With DFT-HSE06, we obtain for the (001) surface of CoAgCu (space group C2/m) (13.5 Å film) (remark: doubtful: the cells may be in different spin or electronic states, so their differences needn't come from the stated change) a net magnetization of 0.65 μB/atom.
Calculations on the (101) surface plane of K2MnCl4Br2 (space group I4/mmm) (5.7 Å slab) with r²SCAN+rVV10 yield a net magnetization of 0.33 μB/atom.
With DFT-r2SCAN, we obtain for the (11-20) surface plane of BaOsF6 (space group R-3m) (11.3 Å slab) a net magnetization of 0.25 μB/atom.
Calculations on MgMnAu2 (space group Fm-3m) with DFT-PBEsol yield a net magnetization of 1.01 μB/atom.